Computed values

According to r2SCAN meta-GGA, Li₃Ca₄RhN₄ in Cmmm has a theoretical Eg of 0.00 eV.

According to r2SCAN meta-GGA, LiReO4 in I41/a has an electronic dielectric constant of 3.05, a wavenumber of the softest optical phonon of 66 1/cm, a highest phonon frequency at Γ with the non-analytical term correction of 992 1/cm and a ν(Li) for oscillation in unison with its own images of 220 1/cm.